First-principles data

We ran r2SCAN+SOC on tetragonal scheelite BVO and found that its mean electron effective mass is 1.17 electron masses.
We ran HSE06+D3 on C2Cl2FNS (P2_12_12_1) (ε_biax = +3.6% in the (001) plane) and found that its mean electron effective mass is 2.97 electron masses.